Calculated properties

Compound & Symmetry & Method & Remark & Magnetic moment [μB per atom] \\
\hline
ordered Ca$_{4}$Cd$_{0.5}$Zn$_{0.5}$Fe$_{3}$Si$_{8}$O$_{24}$ & C2 & r2SCAN+U & the magnetic order is undecided & 0.1 \\
Cd1 Hg2 O6 Se1 & P$\bar{1}$ & r2SCAN+rVV10 & - & 0.0 \\
YAu & Cmcm & DFT (r2SCAN) & - & 0.0 \\
Fe1 Mg14 O32 Si8 Zn1 & P$\bar{1}$ & r2SCAN+U & the magnetic order is undecided & 0.1 \\
Ca35AuN12Te18 & P1 & r2SCAN+rVV10 & the magnetic order is undecided & 0.0 \\
Sr2CoNbO6 & Fm-3m & hybrid DFT (HSE06) & - & 0.0 \\
cesium praseodymium zinc selenide (CsPrZnSe$_{3}$) & Cmcm & r2SCAN+rVV10 & 4f moments left out & 0.0 \\
D022 HfGa3 & I4/mmm & DFT (r2SCAN) & - & 0.0 \\
tantalum tungsten selenide (TaW$_{7}$Se$_{16}$) & P$\bar{6}$m2 & r2SCAN+rVV10 & - & 0.0 \\
Na2Pb3I8 & C2/m & r2SCAN+rVV10 & - & 0.0 \\
erbium palladium silicide (ErPdSi) & Pmmn & DFT (r2SCAN) & 4f moments left out & 0.0 \\
Co2 Ge1 La1 N1 & Cmcm & DFT (r2SCAN) & - & 0.0 \\